At the DFT (r2SCAN) level, Ba$_{2}$Au$_{4}$Ga$_{3}$Bi (P-4m2, tetragonal) shows a states at the Fermi level of 0.52 per eV per atom.
According to DFT (r2SCAN), Ta$_{7}$Mn$_{6}$ (R-3m, rhombohedral) has a states at the Fermi level of 0.82 per eV per atom.